[rev-vdW-DF2] AlI + H → Al + HI (all species adsorbed on Mo(321)) (remark: this method puts whole depositions too far uphill): reaction energy (each species adsorbed separately) = 2.10 eV
[r²SCAN-D4//PBE0-D3(BJ)] gas-phase reaction BCpCl2 → BCpCl + Cl (remark: not checked against measurements): bond dissociation enthalpy at 298 K = 468.0 kJ/mol
[PBE0-D3(BJ)/SMD//B3LYP-D4 with 12 explicit outer waters] aqueous complexation reaction [Fe(NH3)(H2O)5]3+ + NH3 = [Fe(NH3)2(H2O)4]3+ + H2O (remark: the same calculation in ωB97M-V/SMD missed its lab check; the method's mean absolute error on like measurements is 2.2 log units): log10 of the binding constant at 25 °C = 4.7
[DD-PBE0 on HSE06 geometries] θ-Al2O3 (C2/m), vacancy of Al next to a vacancy of O, charge 0, spin 1/2, on the Al site with 4 O at a mean 1.77 Å and the O site with 3 Al at a mean 1.83 Å, about Cs symmetry: net spin on all the Al atoms = -0.01 electrons, net spin on all the O atoms = 1.01 electrons
[scalar-relativistic PBE0] pair of neutral P and Lu atoms in vacuum, lowest state found, impact parameter b = 0, vs. Ecm (remark: not checked against measurements): distance of closest approach (at 1 eV) = 1.803 Å, distance of closest approach (at 3 eV) = 1.721 Å, distance of closest approach (at 10 eV) = 1.545 Å, distance of closest approach (at 30 eV) = 1.306 Å, distance of closest approach (at 100 eV) = 1.039 Å, distance of closest approach (at 300 eV) = 0.798 Å
[HISS] alpha-quartz SiO2 (P3221), S on O's site, net spin 1 μB at charge +1 and 0 μB at charge 0 (remark: such values missed their lab check): vertical emission energy if radiative (electron capture at charge +1) = 5.58 eV, vertical photoionization energy (electron release from charge 0) = 7.88 eV, vertical emission energy if radiative (hole capture at charge 0) = 1.10 eV, vertical photoionization energy (hole release from charge +1) = 3.40 eV
[ωB97M-V/C-PCM//B3LYP-D4] attack of HF2⁻, accompanied by NH4⁺, that cleaves the Ga–N bond of Ga(OH)2(H2O)-NHGa(OH)2(H2O) (a molecular model of GaN) in water, 3 additional explicit water molecules, 1 M preassociated etchant, incoming ligand binds to the metal first (remark: this method missed its lab check; includes the metal's uptake of water; the metal may hold too few waters; forms with a further bridge, which can be much lower, were left out): Gibbs energy of the reactant complex relative to the separated reactants (25 °C) = -4.0 kJ/mol, Gibbs energy of the first transition state relative to the separated reactants (Ga-F forms, 25 °C) = 22.5 kJ/mol, Gibbs energy of the first intermediate relative to the separated reactants (with the bond whole and a new group other than water on the metal, 25 °C) = -25.2 kJ/mol, Gibbs energy of the second transition state relative to the separated reactants (Ga-F forms, 25 °C) = -2.4 kJ/mol, Gibbs energy of the second intermediate relative to the separated reactants (with the bond whole and a new group other than water on the metal, 25 °C) = -48.8 kJ/mol, Gibbs energy of the third transition state relative to the separated reactants (Ga-N breaks, 25 °C) = -2.0 kJ/mol
[rev-vdW-DF2 with HSE06 band edges] wurtzite GaN (P63mc), Li_{Ga}, Δμi = 0 for all elements, relative to the elemental phases (remark: not checked against measurements): formation energy with Fermi level in mid gap = 2.62 eV, most stable charge with Fermi level in mid gap = -2 e
[r²SCAN-D4/SMD//B3LYP-D4 with 12 explicit outer waters] aqueous half-reaction [Cu(C2F3O2)(H2O)5]⁺ + e⁻ ⇌ [Cu(C2F3O2)(H2O)3] + 2 H2O, ligand, in any protonation state: trifluoroacetate (remark: the method's mean absolute error on like measurements is 0.30 V): standard reduction potential vs SHE = -0.09 V
[LAK on r²SCAN geometries] amorphous In-Ga-Zn oxide (In:Ga:Zn = 2:1:1), O atom (bonded to 1 In, 1 Ga and 1 Zn; 2.80 Å from the defect) at an O vacancy (charge +2; the missing O was bonded to 4 In; nearest metals In at 2.1 Å, In at 2.5 Å, In at 2.6 Å, In at 2.7 Å and Zn at 3.6 Å) (remark: such values missed their lab check; a learned potential made the glass): quadrupole coupling C_Q of ¹⁷O = 3.35 MHz
[ωB97M-V without VV10//ωB97X-D3(BJ)] gaseous MoCl6, name: molybdenum hexachloride (remark: not checked against measurements): mean static electronic polarizability = 22.5 Å³
[r²SCAN with HSE06 band edges] Ta3N5 (Cmcm), Ge on Ta's site, on the 8f site with 6 N neighbours at a mean 2.09 Å, with chemical potentials relative to the elements of 0 eV for Ge and -1.68 eV for Ta (remark: not checked against measurements): formation energy with Fermi level at valence band top (charge +3) = 1.19 eV, formation energy with Fermi level at valence band top (charge +2) = 1.95 eV, formation energy with Fermi level at valence band top (charge -1) = 4.57 eV, formation energy with Fermi level in mid gap = 3.43 eV
[DFT-LDA] wz-GaN with a cation-site Gd concentration of 8.33%, (0001) growth plane, -3% biaxial strain, disorder represented by a single quasi-random Ga44Gd4N48 supercell (remark: not checked against measurements): longitudinal sound speed along c at open circuit = 7.66 km/s
[a collision-limit estimate on ωB97M(2)//PBE0-D3(BJ)] gas-phase reaction NbF4(OH) → NbF4 + OH (remark: not checked against measurements): log10 of an upper bound on the high-pressure rate constant in s⁻¹ (200 °C) = -28.6, log10 of an upper bound on the high-pressure rate constant in s⁻¹ (300 °C) = -20.5, log10 of an upper bound on the high-pressure rate constant in s⁻¹ (400 °C) = -14.8
[DD-RSH-CAM] tetragonal ZrO2, Pt_{i} (remark: a further charge may be stable; a lower state may be missing; this method missed its lab check): highest stable charge = 5 e, lowest stable charge = 0.00 e
[LAK on r²SCAN geometries] a-Ga2O3, O atom (bonded to 3 Ga; 3.33 Å from the defect) at an O vacancy (charge +2; the missing O was bonded to 3 Ga; nearest metals Ga at 2.4 Å, Ga at 2.5 Å, Ga at 2.6 Å, Ga at 3.5 Å and Ga at 3.5 Å) (remark: such values missed their lab check; a learned potential made the glass; includes a lasting rearrangement of the glass): quadrupole coupling C_Q of ¹⁷O = 5.29 MHz
[rev-vdW-DF2] reaction CoCl* → Co* + Cl* on Si-terminated CoSi2(111) precovered with 2.7 Co per nm², surface cell area 1.12 nm² (remark: the program warned about an electronic state): Co-Cl distance in the transition state (breaking bond) = 3.35 Å, magnitude of the transition state's imaginary frequency (rigid slab) = 38 cm-1, net Bader charge on the adsorbate in the transition state = -0.71 e, zero-point correction to the forward barrier = 0.00 eV
[r²SCAN] rutile TiO2, H_{O}: Bader charge of the H atom (defect charge +1) = -0.60 e
[B2GP-PLYP-D3(BJ)//ωB97X-D3(BJ)] the gas-phase dissociative ionization e⁻ + CClBr → CBr⁺ + Cl + 2 e⁻ (remark: this method's mean absolute error is over its lab check's limit): thermochemical threshold energy at 0 K = 12.01 eV
[LAK on r²SCAN geometries] a-In2O3, In atom (bonded to 5 O; 2.95 Å from the defect) at an O vacancy holding two H (charge +2; as one H on metal and a hydroxyl; the missing O was bonded to 4 In; nearest metals In at 2.1 Å, In at 2.5 Å, In at 2.8 Å, In at 2.9 Å and In at 3.5 Å) (remark: such values missed their lab check, which had only other elements; a learned potential made the glass): quadrupole coupling C_Q of ¹¹⁵In = 276 MHz
[RPBE on rescaled r²SCAN geometries] Ru (P63/mmc), (0001) cleavage through a layer of substitutional Cu on Ru sites, Cu coverage 3.95 atoms nm⁻² or 1 per 4 primitive 1×1 cells, no net cell charge, cleavage through a 2.13 Å interlayer gap (remark: not checked against measurements): change in the rigid work of separation per Cu atom (from the pure crystal's) = -1.06 eV, peak traction (in rigid separation, estimated at r2SCAN's peak opening) = 30.7 GPa, relative change in the peak traction (from the pure crystal's, estimated at r2SCAN's peak opening) = -11.9 %
[HSE06 on r²SCAN geometries] amorphous multicomponent oxide with In, Ga and Zn cations in a mole ratio of 1:3:6, Ga atom (bonded to 4 O at 1.83 to 1.88 Å), quenched structure 1, no defects (remark: such values missed their lab check; a learned potential made the glass): quadrupole coupling C_Q of ⁷¹Ga = 19.2 MHz
[r²SCAN-D4//PBE0-D3(BJ)] gas-phase reaction Ca(OH)2 → Ca(OH) + OH (remark: not checked against measurements): bond dissociation enthalpy at 298 K = 445.4 kJ/mol
[r²SCAN + Landauer transport] the hcp Ti(0001) / fcc Al(111) junction, listed from the bottom up, strained by up to 2%, close-packed rows parallel (remark: this method missed its lab check; an idealized interface): specific resistance = 3.39 fΩ m², mean electron reflection probability (incident from the lower Ti) = 67.9 %, mean electron reflection probability (incident from the upper Al) = 83.4 %, Landauer conductance per area = 0.2230 ×10¹⁵ S/m²
[DD-RSH-CAM] ZnInGaO4 (R3m), vanadium incorporated on the gallium sublattice (remark: this method missed its lab check on levels): emission width at 300 K (hole capture at charge 0) = 0.78 eV
[r²SCAN+rVV10] wurtzite ZnS, stress-free: effective coordination number of Zn = 4.0, mean bond length of Zn = 2.326 Å, effective coordination number of S = 4.0, mean bond length of S = 2.326 Å
[CCSD(T)//ωB97X-D3(BJ)] dissociative (e,2e) reaction of gas-phase CH3CHFCH3 leading to neutral CH3CFCH3 and the H⁺ ion, parent molecule: 2-fluoropropane: thermochemical threshold energy at 0 K = 17.76 eV
[GGA-PBEsol] rutile TiO2, (111) layer strained 50% of the way to a lattice match with WO2, symmetry C2/c, ideal rutile parent-cell axes, a ≤ b (remark: the same calculation in r2SCAN+rVV10 missed its lab check; r2SCAN+rVV10 missed a lab check of how strain shifts anatase's soft mode; undoped rutile TiO2 comes out much too soft): soft-mode frequency along a = 106 cm-1, soft-mode frequency along b = 106 cm-1, soft-mode frequency along c = 59 cm-1, soft-mode share of the ionic permittivity along a = 0.21, soft-mode share of the ionic permittivity along b = 0.21, soft-mode share of the ionic permittivity along c = 0.14
[r²SCAN] Nb,N-codoped polar orthorhombic Hf0.5Zr0.5O2 (Pca2₁) with Nb on 6.25% of cation sites and N on 3.12% of anion sites, mechanically free, single Hf15Zr15Nb2O62N2 SQS, monodomain, long axis as 1, polarization as 3, sign of P taken from the fluorite reference (remark: not checked against measurements): piezoelectric constant e33 = -1.42 C/m², piezoelectric constant e31 = -2.35 C/m², piezoelectric constant e32 = -1.92 C/m², piezoelectric constant e15 = -0.41 C/m², piezoelectric constant e24 = 0.78 C/m²
[r²SCAN+rVV10] rutile TiO2 with 2 Al for Ti and 1 O vacancy in 8 formula units, lowest arrangement found, (001) film at -2% biaxial strain, space group Cm, the ideal rutile cell's axes a ≤ b (remark: not checked against measurements): lattice constant a = 4.444 Å, lattice constant b = 4.444 Å, lattice constant c = 2.996 Å, volume per formula unit = 29.56 Å³, largest deviation of a cell angle from 90° = 1.7 degrees
[HISS] interstitial O in amorphous In-Zn oxide (In:Zn = 1:1), at a site where it rests at charge 0 as a peroxide ion, with O bonded to Zn at 2.08 Å, In at 2.18 Å, and O bonded to Zn at 1.96 Å, In at 2.19 Å, Zn at 2.36 Å (remark: a learned potential made the glass; not checked against measurements, and a related check on crystals missed; a single hole may be bound too weakly; one site in one model): transition level below conduction band (0/-1) = 0.30 eV, transition level below conduction band (-1/-2) = 1.70 eV, transition level above valence band (0/-1) = 2.67 eV, transition level above valence band (-1/-2) = 1.27 eV
[HSE06+D3(BJ)//r²SCAN+rVV10] 6-atom Ag cluster on the bare, p(2×2)-reconstructed Ge(100) surface with buckled dimers, non-reacted adsorption configuration (remark: the same calculation in r2SCAN+rVV10 missed its lab check; may include a change of the surface itself; an atom lies within the surface; the program warned about an electronic state): energy of the heaped or upright form less the flat-lying form = 0.30 eV